Within r²SCAN+rVV10, initially bare α-MoO3(010), after replacing 10.8 O per nm² by 2 F each (1.29 nm² cell) (remark: a rebuilt layer, which a real surface needn't reach; from a provisional projection; the slab may be too thin) is found to have a mean F-Mo ICOHP for added fluorine bonded to 1 Mo of -5.85 eV and an average F–Mo ICOBI of added F atoms coordinated to 1 Mo of 0.75.